Ba$_3$Ca$_2$Mg$_7$ in R$\bar{3}$m was studied in r²SCAN, where its ε′(633 nm) equals -7.0 and its ε″(633 nm) equals 9.2.
CaBi(AsO$_4$)$_2$ in I$\bar{4}$ was studied in r²SCAN, where its ε′(633 nm) equals 3.0 and its ε″(633 nm) equals 1.5.
AmZnSbO in P4/nmm was studied in r²SCAN, where its ε′(633 nm) equals 10 and its ε″(633 nm) equals 4.3.
Within r²SCAN, Ni$_2$CuSb in I4/mmm is found to have an ε′(633 nm) of 3.7 and an ε″(633 nm) of 5.9.
Within r²SCAN, LaMgAg$_2$Al$_2$ in P$\bar{3}$m1 is found to have an ε′(633 nm) of 0.39 and an ε″(633 nm) of 14.
Ca4Mg3In in R-3m was studied in r²SCAN, where its ε′(633 nm) equals -7.4 and its ε″(633 nm) equals 14.
Sr$_3$Pd$_4$Ga$_2$ in C2/m was studied in r²SCAN, where its ε′(633 nm) equals -6.5 and its ε″(633 nm) equals 8.0.
CaCuAs$_2$ in Cmcm was studied in r²SCAN, where its ε′(633 nm) equals 0.41 and its ε″(633 nm) equals 7.7.
Within r²SCAN+rVV10, GaZr2Te4 in P2/m is found to have an ε′(633 nm) of 4.7 and an ε″(633 nm) of 6.5.
C15 CaAl$_2$ was studied in r²SCAN, where its ε′(633 nm) equals -6.1 and its ε″(633 nm) equals 14.
Within r²SCAN, Y$_3$Mg$_3$AgGa$_2$ in P$\bar{6}$2m is found to have an ε′(633 nm) of -2.5 and an ε″(633 nm) of 22.
Within r²SCAN+rVV10, BaAu$_4$Bi$_4$ in P4$_2$/nmc is found to have an ε′(633 nm) of -2.3 and an ε″(633 nm) of 29.
Within r²SCAN, LaNi$_2$Si in Cmcm is found to have an ε′(633 nm) of -1.1 and an ε″(633 nm) of 18.
RhNiLaB2C in I-4m2, tetragonal was studied in r²SCAN, where its ε′(633 nm) equals 4.0 and its ε″(633 nm) equals 19.
Within r²SCAN, Hf5Ru4Ag in P4/mmm is found to have an ε′(633 nm) of 4.4 and an ε″(633 nm) of 20.
Zr$_3$SnS in Pnma was studied in r²SCAN, where its ε′(633 nm) equals -0.38 and its ε″(633 nm) equals 20.
SrPd$_2$SiP in I4mm was studied in r²SCAN, where its ε′(633 nm) equals -2.8 and its ε″(633 nm) equals 12.
Li$_2$Nb$_2$OsIrGa$_2$ in P$\bar{4}$m2 was studied in r²SCAN, where its ε′(633 nm) equals 14 and its ε″(633 nm) equals 21.
Within r²SCAN, CaYPd$_2$ in P4/mmm is found to have an ε′(633 nm) of -9.5 and an ε″(633 nm) of 8.4.
K$_3$NaOs$_2$O$_9$ in P6$_3$/mmc was studied in r²SCAN, where its ε′(633 nm) equals 4.7 and its ε″(633 nm) equals 0.15.
hexagonal MnFeGe was studied in r²SCAN, where its ε′(633 nm) equals -0.45 and its ε″(633 nm) equals 18.
Within r²SCAN+rVV10, LaTe2 in P4/nmm is found to have an ε′(633 nm) of 6.3 and an ε″(633 nm) of 3.8.
Within r²SCAN, La$_2$Pt$_4$AuGa$_3$ in P$\bar{4}$m2 is found to have an ε′(633 nm) of -3.1 and an ε″(633 nm) of 14.
Ca$_3$In$_{12}$Sn in P4/mmm was studied in r²SCAN, where its ε′(633 nm) equals -31 and its ε″(633 nm) equals 15.